## Ba2AuCu(010) surface (Amm2, #38), 4.5 Å film
AM05 results
remark: doubtful
density of states within about 0.2 eV of the Fermi level: 0.612 states/eV per atom

## ordered Ba0.5Sr0.5Te (R-3m, #166), neutral tellurium vacancy defect (VTe), 28-atom cell
PBEsol results
remark: doubtful: the moment doesn't fit the electron count, so bands are partly filled on this k-mesh
theoretical widest gap near the Fermi level: 1.119 eV
theoretical gap between filled and empty levels: 0.000 eV